| compound | space group | system | method | calculated absorption onset offset E_onset − Eg [eV] | Δn at 589 nm |
|---|---|---|---|---|---|
| palladium trichloride | C2/c | gap: HSE06, wavelength: 589, thickness: 500 | an independent-particle absorption spectrum (r2SCAN+rVV10, shifted to HSE06's gap) | 0.19 | 1.297 |